Computed values

Task: estimate the r2SCAN result for CrFeNi₆ (#123).
Answer: V/N 11.0 Å3/atom